First-principles data

r2SCAN gives In4AuRh2 (R-3m) a maximum ρλ over the transport axes of 19.4 ×10⁻¹⁶ Ω m².
r2SCAN gives PbRu4Sc5 (P4/mmm) a maximum ρλ over the transport axes of 42.4 ×10⁻¹⁶ Ω m².